Simulation summary

| Compound | System | Functional | Effective CN of O | Average bond length lav of O [Å] |
|---|---|---|---|---|
| vacancy-compensated Ga-doped zinc-blende Zn0.67Mg0.33O (Ga on 12.5% and vacancies on 6.25% of cation sites) | fully relaxed, single Zn23Mg16Ga6O48 SQS | r²SCAN+rVV10 | 3.7 | 1.943 |